Simulation summary

Sc6OsTe2 (space group P-62m, #189) was studied in r2SCAN, where its ΔHf equals -0.78 eV/atom.
Nb3GeN (space group Cmcm, #63) was studied in r2SCAN, where its magnetization M equals 0.00 μB per atom.
Li4CdN2 (space group Immm, #71) was studied in r2SCAN, where its ΔHf equals -0.30 eV/atom.
Within r2SCAN, NbAl4 (space group P4/nmm, #129) is found to have a density of 4.20 g/cm³, a formation energy ΔEcp relative to the most competing phases of 31 meV atom⁻¹, a cohesive energy of 4.51 eV/atom and a Fermi-level density of states of 0.18 per eV per atom.
Li2Ni3O6 (space group C2/m, #12) (double counting: following, kelvin: 600) was studied in PBEsol+DMFT at 600 K, where its relative DMFT spectral weight of the magnetic ions at the poorer gap edge (taken as 0 for no gap or a gap set by a wide band) equals 2 %.
Within r2SCAN, Na3Fe2O6 (space group C2, #5) (remark: the magnetic order is undecided) is found to have a magnetization M of 0.09 μB per atom.
Within r2SCAN, ReAlGe (space group I4mm) is found to have a density of 11.13 g/cm³, a formation energy ΔEcp relative to the most competing phases of -23 meV atom⁻¹ and a cohesive energy of 5.27 eV/atom.
Na15Mn2O3 (space group P-3m1) was studied in a learned potential, which relaxed it where DFT didn't, where its average atomic volume at the MLIP-relaxed geometry equals 25.92 Å3/atom, its formation energy of the structure optimised solely with a machine-learnt potential equals -0.547 eV/atom and its energy above hull after MLIP-only relaxation equals 96 meV atom⁻¹.
Within r2SCAN, Lu4Sn3O12 (space group P-1, #2) is found to have a calculated bandgap energy of 3.17 eV.
Within a learned potential, in random cells that it relaxed and DFT didn't, Mg4CoO5 (space group I4/m, #87) (pair: Co Mg) is found to have a MLFF-predicted energy of ordering for MLFF-relaxed structures not relaxed in DFT of 0.0 meV atom⁻¹.
Within r²SCAN+U, NaFe11O16 (space group Cm) is found to have a ΔHf of -1.66 eV/atom.
Within r²SCAN+rVV10, Li3GdF6 (space group P21/m, #11) is found to have a calculated smallest valence-to-conduction band separation at the same k-point of 5.52 eV.
Within diffusion Monte Carlo on cohesion (with LDA's fixed nodes, against r²SCAN+rVV10), α-Zr2N2S is found to have a DMC correction to the cohesive energy of 0.02 eV/atom.
Rb2MnI6 (space group Fm-3m, #225) was studied in PBE, where its density equals 4.33 g/cm³ and its cohesive energy equals 2.31 eV/atom.
ZrTa2ReOs2 (space group P-3m1, #164) was studied in r2SCAN, where its ΔHf equals -0.46 eV/atom.
BeZnSi2As4 (space group I-42m, #121) was studied in r2SCAN, where its magnetization M equals 0.00 μB per atom.
GeAs (space group C2) was studied in r²SCAN+D4, where its atomic volume equals 23.2 Å3/atom.
YTa2 (space group Fd-3m, #227) was studied in PBE, where its density equals 11.18 g/cm³, its formation energy ΔEcp relative to the most competing phases equals 268 meV atom⁻¹, its cohesive energy equals 6.55 eV/atom and its Fermi-level density of states equals 2.60 per eV per atom.
Within r²SCAN+U+rVV10, Na2MnF5 (space group P-1) is found to have a ΔHf of -2.88 eV/atom.
Within r2SCAN, HoAgSe2 (space group I41md, #109) is found to have an atomic volume of 24.4 Å3/atom.
Rb(HF)F·H2O (space group Pc, #7) was studied in r²SCAN+rVV10, where its calculated smallest valence-to-conduction band separation at the same k-point equals 6.33 eV.
Within r2SCAN, TaV2B2 (space group P4/mbm) is found to have a ΔHf of -0.78 eV/atom.
CsAu3Te2 (space group P63/mmc, #194) was studied in HSE06, where its calculated bandgap energy equals 1.80 eV.
Within r2SCAN, CaZnOSe (space group P63mc, #186) is found to have an atomic volume of 18.7 Å3/atom.
Mn2SeS (space group R-3m, #166) was studied in r²SCAN+rVV10, where its density equals 5.02 g/cm³, its formation energy ΔEcp relative to the most competing phases equals 28 meV atom⁻¹ and its cohesive energy equals 4.16 eV/atom.
CsBiS2 (space group C2/c) was studied in r²SCAN+rVV10, where its magnetization M equals 0.00 μB per atom.
Within the filling of voids (a learned potential's choice of filling), Heusler V3Al (element: N) is found to have a moles of N atoms taken up per mole of host formula units of 1.
YNiSi3 (space group Cmcm, #63) was studied in r2SCAN, where its magnetization M equals 0.00 μB per atom.
Within r²SCAN+U, perovskite NaVF3 is found to have a magnetization M of 0.00 μB per atom.
Within r²SCAN+rVV10, V2CAs2 (space group R-3m) is found to have a magnetization M of 0.00 μB per atom.
Rb2AgCuF6 (space group P4/mmm) was studied in r2SCAN, where its magnetization M equals 0.11 μB per atom.
VCo2Zn (space group Fm-3m) was studied in r2SCAN, where its maximum local magnetic moment equals 1.35 μB, its net magnetization equals 0.00 T, its magnitude of the spin polarisation P at the Fermi energy equals 0.0 % and its E(lowest non-FM order) − E(FM) equals -87 meV per magnetic atom.